Simulation summary

When a (11-20)-oriented surface of Fe-Co-Ni compound FeCoNi in P3m1, No. 156 (t<sub>film</sub> = 3.8 Å) is calculated with PW91, the density of states within about 0.2 eV of the Fermi energy is 1.312 states/eV per atom, the spin polarisation near the Fermi level is -75.05 % and the largest local spin magnetic moment μ<sub>spin</sub> is 3.026 Bohr magnetons.